r²SCAN gives an O atom (bonded to 2 In and 1 Zn; to 2 In and 2 Zn without the defect; 3.67 Å from the defect) at an O vacancy (charge 0; the missing O was bonded to 2 In and 1 Zn; nearest metals In at 1.8 Å, Zn at 2.1 Å, In at 2.5 Å, Ga at 3.1 Å and Ga at 3.6 Å) in amorphous InGaZnO4 of low density (5.24 g/cm³) (remark: not checked against measurements; a learned potential made the glass; with the core hole its sign may differ) an O 1s BE shift (initial state only) vs. mean O BE of the defect-free film of 0.15 eV and a defect-induced initial-state shift in the O 1s binding energy of the same atom of -0.18 eV.